GGA-PBEsol run on α-cristobalite SiO2(101) slab bearing 4.9 single silanols (≡Si-OH) per square nanometer of surface, band of the O-H stretch of hydrogen-bonded OH bonded to Si (one mode per cell) at the reacting site after the step O-HfCl3* + iPrOH → O-HfCl2(OiPr)* + HCl (earlier: HfCl4 binds at O-H and loses Cl as HCl), 1.6 nm² cell (remark: not checked against measurements; another conformer than in r2SCAN+rVV10; the product may have lower forms; rough, from few k-points) finished: infrared intensity (per cell, summed over both in-plane directions) = 820 km/mol